Calculated properties

r2SCAN+rVV10 predicts that Pm-3m HoHg(111) deposited on R-3 NiTiO3(0001) has a minimum atom–atom distance between film and substrate of 2.22 angstrom and an interface dipole potential of -0.572 eV.

r2SCAN+rVV10 gives P6/mmm YSi2(10-10) deposited on Pnnm CaCl2(100) a minimum atom–atom distance between film and substrate of 2.77 angstrom and an interface dipole potential of -0.666 eV.

r2SCAN+rVV10 gives R-3c Zr3O(0001) deposited on P6_3/mmc WS2(0001) a minimum atom–atom distance between film and substrate of 2.56 angstrom and an interface dipole potential of -0.152 eV.

r2SCAN+rVV10 gives P6_3/mmc Mg(0001) deposited on R-3m MgB9N(0001) a minimum atom–atom distance between film and substrate of 2.39 angstrom and an interface dipole potential of -0.365 eV.

r2SCAN+rVV10 predicts that Fd-3m Fe3O4(100) deposited on I-42d MgGeAs2(001) has a minimum atom–atom distance between film and substrate of 2.04 angstrom and an interface dipole potential of -1.08 eV.

r2SCAN+rVV10 predicts that P4/mmm TiAl(101) deposited on Pca2_1 ZrO2(110), lattice match 2 has a minimum atom–atom distance between film and substrate of 1.90 angstrom and an interface dipole potential of 1.74 eV.

r2SCAN+rVV10 predicts that P-6m2 NbN(10-12) deposited on Fm-3m NiO(100) has a minimum atom–atom distance between film and substrate of 2.03 angstrom and an interface dipole potential of 0.0167 eV.

r2SCAN+rVV10 predicts that P6_1 In2Se3(10-10) deposited on P3_121 BiPO4(10-10) has a minimum atom–atom distance between film and substrate of 2.10 angstrom.